Calculated properties

At the LDA level, silicon dioxide (space group I-42d) shows a density of 3.04 g/cm³. Measurements on SiO2 (crystalline silica) find a density of 2.66 g/cm³.

At the r2SCAN level, LiMnO2 (space group P21/c) shows a density of 4.29 g/cm³, an energy above competing phases of 32 meV/atom and a cohesive energy of 4.79 eV/atom. Measurements on LiMnO2 (orthorhombic, Pmmn) find a density of 4.2 g/cm³.

According to r2SCAN, CaFeN2 (space group I-42d) has a formation energy of -0.55 eV per atom.

According to PBE, Li8Pd9Pb3 (space group C2/m) has a net magnetic moment of 0.00 μB per atom.

According to r2SCAN, (SeCl3)(SO3Cl) (space group P-3) has a density of 2.33 g/cm³, an energy above competing phases of 39 meV/atom and a cohesive energy of 2.84 eV/atom.

At the HSE06 level, BaAu2 (space group Fm-3m) shows a calculated band gap of 0.00 eV.

At the PBE level, CaNiF5 (space group C2/c) shows a calculated least direct gap of 0.73 eV.

At the mBJ level, NaInSn2 (space group P212121) shows a calculated excess of the least direct gap over the band gap in mBJ of 0.22 eV.

According to PBEsol, Ac2Pt3Si (space group P6/mmm) has a density of 12.64 g/cm³ and a states at Fermi level of 0.60 per eV per atom.

At the r2SCAN level, VIrP (space group Pnma) shows a formation energy of -0.81 eV per atom.

At the r2SCAN+rVV10 level, SiAsH (space group R3c) shows a density of 3.15 g/cm³, an energy above competing phases of 95 meV/atom and a cohesive energy of 3.39 eV/atom.

According to HSE06, Fe(OH)2Cl (space group P-421m) has a calculated least direct gap of 3.62 eV.

At the r2SCAN+U+rVV10 level, Mn2O(OH)3 (space group C2/m) shows a formation energy of -1.50 eV per atom.

According to r2SCAN+U, urania (space group Cmce) has a density of 10.88 g/cm³. Experiment gives UO2 (Fm-3m) a density of 10.96 g/cm³ (293 K).

At the PBEsol level, Nb4VS8 (space group P63/mmc) shows a volume of 17.3 Å³ per atom.

At the r2SCAN level, YNi2Si (space group P63/mmc) shows a density of 6.18 g/cm³, an energy above competing phases of -4 meV/atom, a cohesive energy of 5.24 eV/atom and a states at Fermi level of 0.59 per eV per atom.

According to PBE, Rb2PoBr6 (space group Fm-3m) (compare: elements) has a volume in PBE of 39.16 Å³ per atom and a formation energy in PBE of -1.121 eV per atom.

At the PBE level, CsH4IF4 (space group I-4m2) shows a net magnetic moment of 0.00 μB per atom.

According to r2SCAN+U+rVV10, MoS2Br3 (space group P-1) has a formation energy of -0.40 eV per atom.

At the r2SCAN level, Ru3SnGeS2 (space group R-3m) shows a formation energy of -0.21 eV per atom.

According to r2SCAN, Ca7FeTe8 (space group P3m1) has a net magnetic moment of 0.00 μB per atom.

According to r2SCAN, ZrIrP (space group F-43m) has a density of 9.61 g/cm³ and a cohesive energy of 6.47 eV/atom.

At the r2SCAN level, KSiON (space group Pca21) shows a calculated band gap of 4.76 eV.

At the HSE06 level, KBaP (space group F-43m) shows a calculated band gap of 1.80 eV.